| Compound | Space group | Method | Average volume per atom [Å^3/atom] |
|---|---|---|---|
| Cu3TiCl2F6 | P-1 | r2SCAN+U | 17.5 |
| LiAu3ZrTe4 | P-43m | r2SCAN+rVV10 | 28.5 |